Calculated properties

When a surface Mo atom (bonded to 10 Mo, and to N of the adsorbate; 0.2 Å above the adsorbate-free surface's top heavy atom; one of 2 alike) beside intact adsorbed Ti(NMe2)4 on clean Mo(110) (coverage 0.89 per nm²) is calculated with r2SCAN on r2SCAN+rVV10 geometries, the Mo Bader charge (ground state) is 0.19 e and the Q_Bader of Mo (final state, incl. core-hole charge) is -0.27 e.